Simulation summary

TlMnPuSe₃ (#63) was studied in r2SCAN+rVV10, where its spacing between the uppermost valence band and the next one of like spin equals 0.00 eV.
Within r2SCAN+U, CaMn₂F₆ (#136) is found to have a spacing between the uppermost valence band and the next one of like spin of 0.00 eV.